1. Mn at the Σ13 (320)[001] symmetric tilt grain boundary in fcc Cu, one solute atom per 0.69 nm²: DFT-r2SCAN (remark: this method missed its lab check) ΔE_seg for the most stable segregation site, bulk Cu substitutional reference (negative = attractive) -0.43 eV
2. Nb at the Cu(111)/β-Si3N4(0001) coincidence interface, one solute atom per 0.50 nm², matched at 9:1 surface cells, rotated by 0°, Si3N4 strained by -0.3% and -0.3%: DFT-r2SCAN (remark: not checked against measurements; an idealized interface, with no sites tried inside the Si3N4) ΔE_seg for the most stable segregation site, bulk Cu substitutional reference (negative = attractive) -0.67 eV